First-principles data

At the DFT-PBEsol level, the (001) face of Ga5CuPd6 (P2/m) (18.4 Å film) shows a surface energy per unit area of 1.1 J m⁻².

According to SevenNet-0 (machine-learned potential), the (101) face of Ag4YLa5 (P4/mmm) (11.0 Å film) has a surface energy per unit area of 0.6 J m⁻².

According to r2SCAN+rVV10, the (101) face of Al2Co3Nb (P4/mmm) (10.6 Å film) has a surface energy per unit area of 3.2 J m⁻².

According to vdW-DF2, the (100) face of AlPd5Mg2 (Pbam) (5.4 Å film) (remark: doubtful: it includes the strain energy of another functional's geometry) has a surface energy per unit area of 1.1 J m⁻².

According to PET-OMat-S (machine-learned potential), the (001) face of SrRbCl3 (Pnma) (7.6 Å film) has a surface energy per unit area of 0.2 J m⁻².

At the PET-OMat-S (machine-learned potential) level, the (100) face of Ni7Si3 (C2/m) (17.9 Å film) shows a surface energy per unit area of 2.0 J m⁻².

According to DFT-r2SCAN, the (111) face of Al2Ir6B (Fm-3m) (18.1 Å film) has a surface energy per unit area of 2.4 J m⁻².

According to DFT (LDA), the (100) face of tetragonal thallium monosulfide (I4/mcm) (3.8 Å film) (remark: doubtful: it includes the strain energy of another functional's geometry) has a surface energy per unit area of 0.3 J m⁻².